With DFT (PBEsol), we obtain for MnCo3Al2Ga2 (P4/mmm, no. 123) (4/4 SL) a heat of formation of -0.41 eV atom⁻¹. Calculations on Hg5ZnS2Te4 (P3m1, no. 156) with vdW-DF3-opt2 yield a heat of formation of -0.15 eV atom⁻¹. With DFT (PBEsol), we obtain for Y2AuPb (P21/m, no. 11) a heat of formation of -0.73 eV atom⁻¹. With LAK, we obtain for RaN2 (C2/c, no. 15) (remark: doubtful: it includes the strain energy of another functional's geometry) a heat of formation of -0.52 eV atom⁻¹. With MACE-MPA-0 (machine-learned potential), we obtain for Co6AlGa (P4/mmm, no. 123) (1/1 SL) a heat of formation of -0.15 eV atom⁻¹. Calculations on Ni4BC (P-6m2, no. 187) (1/1 SL) with DFT (r2SCAN) yield a heat of formation of 0.10 eV atom⁻¹. With MS-B86bl, we obtain for SrAgAu4 (P-6m2, no. 187) (remark: doubtful: it includes the strain energy of another functional's geometry) a heat of formation of -0.44 eV atom⁻¹. With hybrid DFT (HSE06), we obtain for BaSrCu6Si2 (P-4m2, no. 115) (1/1 SL) a heat of formation of -0.19 eV atom⁻¹. Calculations on MnRh5 (Cmmm) with MACE-MPA-0 (machine-learned potential) yield a heat of formation of -0.09 eV atom⁻¹. With SCAN+rVV10, we obtain for rutile tungsten dioxide a heat of formation of -2.00 eV atom⁻¹. When WO2 (monoclinic, P21/c) is measured, the formation enthalpy is -589.5 kJ/mol (298 K). With DFT (LDA), we obtain for TiVMo2Se4Te4 (P3m1, no. 156) (1/1 SL) (remark: doubtful: it includes the strain energy of another functional's geometry) a heat of formation of -0.52 eV atom⁻¹. With RPA@PBEsol, we obtain for Fe2ZnSi (P4/mmm, no. 123) (remark: doubtful: it includes the strain energy of another functional's geometry) a heat of formation of -0.08 eV atom⁻¹. Calculations on Pt2In3Ga (Pn-3m) with DFT (LDA) (remark: doubtful: it includes the strain energy of another functional's geometry) yield a heat of formation of -0.44 eV atom⁻¹. Calculations on Mo2NiPt (P2/m) (2 + 2 superlattice) with DFT (r2SCAN) yield a heat of formation of -0.14 eV atom⁻¹. With HSE06+D3(BJ), we obtain for Sn4S4Se3Te (P3m1) (remark: doubtful: it includes the strain energy of another functional's geometry) a heat of formation of -0.44 eV atom⁻¹. Calculations on RuSi2 (P4/mmm) with SCAN yield a heat of formation of -0.46 eV atom⁻¹. In experiments on RuSi2 (phase not stated), the formation enthalpy is -16 kcal/mol (298 K). Calculations on hexagonal tantalum diboride with PET-OMAD-S (machine-learned potential) yield a heat of formation of -0.72 eV atom⁻¹. Measurements on it find a formation enthalpy of -209.2 kJ/mol, or -0.7227 eV/atom (hexagonal, 298 K). Calculations on Mg4CoCu3 (P4/mmm) with PET-OMat-S (machine-learned potential) yield a heat of formation of -0.02 eV atom⁻¹. With DFT (PBEsol), we obtain for C15 ScAl2 a heat of formation of -0.49 eV atom⁻¹. When it is measured, the formation enthalpy is -141.6 kJ/mol (reaction calorimetry). With hybrid DFT (HSE06), we obtain for Ba2Cu2BiAs (P-3m1, no. 164) (2/2 SL) (remark: doubtful: it includes the strain energy of another functional's geometry) a heat of formation of -0.80 eV atom⁻¹. With revTPSS, we obtain for La2FeRuAl6 (P4/mmm) (1 + 1 superlattice) (remark: doubtful: it includes the strain energy of another functional's geometry) a heat of formation of -0.41 eV atom⁻¹. Calculations on BaCaZn2Bi2H2 (Pm, no. 6) (1/1 SL) with PBEsol+D3(BJ) (remark: doubtful: it includes the strain energy of another functional's geometry) yield a heat of formation of -0.52 eV atom⁻¹. Calculations on LaSc3P4 (Cmmm) with BEEF-vdW (remark: doubtful: it includes the strain energy of another functional's geometry) yield a heat of formation of -1.45 eV atom⁻¹. Calculations on NaLiTi2S4 (P2/m, no. 10) (1/1 SL) with BLYP (remark: doubtful: it includes the strain energy of another functional's geometry) yield a heat of formation of -1.49 eV atom⁻¹.